We ran DFT (r2SCAN) on Ti8MnFe5Pd2 [I4/mmm] (remark: doubtful: it includes the strain energy of another functional's geometry) and found that its mixing energy relative to Ti4Mn3Pd and Ti4Fe3Pd in the P4/mmm structure is -0.195 meV/atom.